compound	space group	case	theory	minimum C-Fe distance [Å]	shortest distance from C to any Fe site of the undistorted host lattice [Å]	jump length of C [Å]
cubic elemental iron (Fe)	Im-3m	C_i migration, FM state, at the energy maximum along the 3D migration path, C 4-fold coordinated to Fe	RPBE	1.83	1.60	1.43